PBEsol run on Cs2F6RbSc, slab model of the (110) surface, about 13 Å thick (on the ordered crystal's own axes), with H for the outermost F finished: VBM depth below vacuum = 4.47 eV
LDA run on HfS6Zr2 in #162, free-standing 2D crystal, 3 layers finished: VBM depth below vacuum = 6.56 eV
TASK run on AlN2Ta (11-20) in #156, 9.3 Å film finished: VBM depth below vacuum = 2.78 eV
PBEsol run on ordered MgS0.5Te0.5 (1 1 0) in #122, 8.6 Å film finished: VBM depth below vacuum = 5.92 eV
LDA run on anti-CdCl2-type dicesium oxide (11-20) in #166, 12.4 Å film finished: VBM depth below vacuum = 2.48 eV
PBEsol run on CdFrP (1 0 1) in #129, 8.0 Å film finished: VBM depth below vacuum = 3.50 eV
r2SCAN run on In2Ga2STe5 in Cm, (010) surface, 4.2 Å film finished: VBM depth below vacuum = 5.82 eV
LDA run on I6Rb2Re (1 1 1) in #225, 19.4 Å film (remark: not the ground state) finished: VBM depth below vacuum = 5.41 eV
LDA run on germanium ditelluride (GeTe2) in #122, (1 1 0)-oriented surface, 8.3 Å film finished: VBM depth below vacuum = 4.54 eV
optB88-vdW run on STeW in #44, free-standing 2D crystal, 1 layer finished: VBM depth below vacuum = 5.06 eV
optB88-vdW run on Cd2HgTe3 (1 0 0) in #31, 9.2 Å film finished: VBM depth below vacuum = 5.28 eV
r2SCAN+D4 run on calcium difluoride (CaF2) in #225, (3 1 1)-oriented surface, 8.2 Å film finished: VBM depth below vacuum = 7.36 eV [observed: CaF2 (Fm-3m): ionisation energy 11.96 eV (printed as work function, counted from valence band top)]
r2SCAN run on CuF6Ni (11-20) in #148, 12.2 Å film (remark: doubtful: the run may have ended in a false, metastable or unconverged electronic or spin state) finished: VBM depth below vacuum = 9.25 eV
r2SCAN run on TiSe2 in Fd-3m, (001) surface, 10.0 Å film finished: VBM depth below vacuum = 5.74 eV
r2SCAN run on BeCd2SeTe2 (1 0 0) in #119, 10.6 Å film finished: VBM depth below vacuum = 5.38 eV
r2SCAN run on Br5Cs2ITi (1 0 0) in #107, 15.3 Å film finished: VBM depth below vacuum = 6.33 eV
TASK run on CaHI in P4/nmm, sheet, 1 layer finished: VBM depth below vacuum = 6.89 eV
LDA run on AgAsNa2S4 (1 0 0) in #82, 3.5 Å film finished: VBM depth below vacuum = 6.07 eV
MGGAC run on Al4InPSb4 (1 0 0) in #82, 9.6 Å film finished: VBM depth below vacuum = 5.44 eV
vdW-DF2 run on Br6ReTl2 in #12, free-standing 2D crystal, 1 layer (remark: not the ground state) finished: VBM depth below vacuum = 5.96 eV
HSEsol run on Mn2O8WZr (0 1 0) in #65, 10.5 Å film (remark: not the ground state) finished: VBM depth below vacuum = 7.68 eV
PBEsol run on Cl6Rb2Re (1 1 1) in #225, 17.2 Å film (remark: not the ground state) finished: VBM depth below vacuum = 5.17 eV
r2SCAN+D4 run on strontium nitride fluoride (Sr2NF) in #227, (0 0 1)-oriented surface, 7.9 Å film finished: VBM depth below vacuum = 2.48 eV
PBEsol+D3(BJ) run on Ca2SCl2 in R-3m, sheet, 2 layers finished: VBM depth below vacuum = 7.06 eV